Computed values

Ti3O5 (space group C2/m) by rev-vdW-DF2 => energy difference E(Cmcm) − E(this phase) 0.026 eV/atom, energy difference E(C2/c) − E(this phase) 0.009 eV/atom